polar orthorhombic (Pca21) HfO2 with Ca on 6.25% of the cation sites and Nb on 12.5% of the cation sites, stress-free boundary conditions, one quasirandom Hf26Nb4Ca2O64 simulation cell, whole-cell polarization switching that swaps polar and spacer layers
functional: DFT (r2SCAN)
remark: the same calculation in r2SCAN+rVV10 missed its lab check; another path to the same state is lower; real films switch at far lower fields
forward intrinsic coercive field (maximum-slope estimate from the switching path): 10.0 MV/cm
intrinsic switching field from the maximum slope of the energy path, backward: 14.0 MV/cm

amorphous In-Zn-O with In:Zn = 2:1, In atom (bonded to 5 O; 3.87 Å from the defect) at an O vacancy (charge +2; the missing O was bonded to 4 In; nearest metals In at 2.1 Å, In at 2.3 Å, In at 2.5 Å, In at 2.6 Å and In at 3.3 Å)
functional: DFT (r2SCAN)
remark: not checked against measurements; a learned potential made the glass; without the cell's charged background, about 0.2 eV higher per unit of positive charge; with the core hole its sign may differ
initial-state chemical shift of the In 1s binding energy from its mean in the defect-free film: -0.04 eV
initial-state In 1s core-level binding energy shift relative to the same atom in the defect-free structure: 0.12 eV

rhombohedral TiBaO3 [R3m, rhombohedral], Mn on the Ti site (MnTi), atoms exchanged with reservoirs of the pure elements
functional: hybrid DFT (HSE06)
remark: a hybrid suits this metal reservoir poorly; not checked against measurements
E_form (E_F at midgap): 4.56 eV
q minimizing the formation energy E_f(q) at E_F = E_g/2 above the VBM: -1 e
E_f(q = +2, E_F = E_VBM): 3.73 eV
E_f(q = +1, E_F = E_VBM): 4.18 eV
E_f(q = 0, E_F = E_VBM): 4.80 eV
E_f(q = -1, E_F = E_VBM): 6.64 eV

lone Pd adatom at a step of Ag(100) whose edge runs along a close-packed row
functional: transition-state theory on r2SCAN+rVV10
remark: this method missed its lab check on barriers
jump rate per path parallel to the step at its foot, 25 °C: 50000 s⁻¹
jump rate per path parallel to the step at its foot, 100 °C: 1.8e+06 s⁻¹
jump rate per path parallel to the step at its foot, 250 °C: 1.1e+08 s⁻¹
jump rate per path parallel to the step at its foot, 400 °C: 1.1e+09 s⁻¹

polar orthorhombic (Pca21) Hf0.5Zr0.5O2 with Y on 3.12% of the cation sites and P on 3.12% of the cation sites, cell relaxed to zero stress, single Hf15Zr15YPO64 SQS, all units switched together via the tetragonal structure
functional: r2SCAN+rVV10
transition-state volume per cation: 33.73 Å^3
computed bandgap energy (at the transition state): 4.3 eV

surface reaction SiH4* + F* ⟶ SiH3* + HF* over Si-terminated Mo3Si(110) with 17.7 nm⁻² of preadsorbed F, in-plane cell area 1.35 nm²
functional: RPBE//rev-vdW-DF2
remark: the surface itself rearranges; the layer rearranges into a higher form than its reference, and a lower one may exist; only an estimate, as no saddle converged; it binds differently on the clean surface
change in apparent activation energy relative to the clean surface, both measured from the gas phase: 3.39 eV

bilayer of GaSe-type GaInTe2 (Te-Ga-In-Te from the bottom) on GaSe-type GaInTe2 (Te-In-Ga-Te from the bottom) in AbbA BccB stacking, stacking sequence read from the bottom up, capital letters denote anions
functional: r2SCAN+rVV10
remark: not checked against measurements
interlayer distance between facing atomic planes: 3.479 Å
Δφ (electrostatic potential in vacuum, above minus below): -48.3 mV
ω_shear (rigid layers): 12.1 cm^-1
ω_LBM (rigid layers): 19.7 cm^-1
site-averaged interlayer electrostatic potential difference φ_upper − φ_lower: -49.5 mV
electron transfer from the bottom layer to the top layer: 1.53 ×10¹² cm⁻²

bare TiN (100) substrate, Ti atom (bonded to 4 Br, and to N of the surface) of intact adsorbed TiBr4, adsorbed at a surface density of 0.86 × 10¹⁴ per cm²
functional: r2SCAN ΔSCF on r2SCAN+rVV10 geometries
remark: its lab check passed, but had no case like this; less sure for a transition metal in a compound
XPS chemical shift of Ti 2p3/2 from the substrate component: 0.00 eV
Ti 2p3/2 initial-state shift vs. the substrate line: 0.38 eV
screening component of the substrate-referenced titanium 2p3/2 binding-energy shift: -0.38 eV